DFT results

Y2FeAu (space group P4/mmm), +1.5% biaxial strain in the (001) plane
functional: DFT-PBEsol
out-of-plane strain normal to (001): -1.512 %

Tl₂Cu₃SeS (space group R3m, #160)
functional: DFT-PBEsol
C33: 65.46 GPa
C44: 19.84 GPa
VRH Poisson's ratio: 0.292
aggregate compressional wave velocity VP: 2.700 km/s
vt (polycrystal): 1.465 km/s
Debye characteristic temperature from elastic data: 180.3 K